Na2SiO2(OH)2·4H2O in P-1, H_i center / r2SCAN+rVV10 with HSE06 band edges / transition level above valence band (+1/-1) 4.11 eV / transition level below conduction band (+1/-1) 2.29 eV
thoreaulite (O6SnTa2), H_i center, optimal growth conditions for forming the defect / r2SCAN with HSE06 band edges / formation energy with Fermi level in mid gap 1.18 eV